{"compound": "clean Cu(111) surface", "system": "surface Cu atom (bonded to 9 Cu, and to Br and Hf of the adsorbate; 0.1 Å above the adsorbate-free surface's top heavy atom; one of 2 alike) beside intact adsorbed HfBr4, surface coverage 1.14 nm⁻²", "method": "r2SCAN ΔSCF on r2SCAN+rVV10 geometries", "remark": "its lab check passed, but had no case like this", "binding energy of the Cu 2p3/2 photoemission line (zero at the Fermi level, calibrated using one measured line) [eV]": 932.62, "Cu 2p3/2 binding energy shift relative to the substrate peak [eV]": -0.18, "ΔBE_initial(Cu 2p3/2) vs. substrate peak [eV]": -0.24, "Cu 2p3/2 XPS shift due to final-state effects, measured from the substrate's own peak [eV]": 0.06}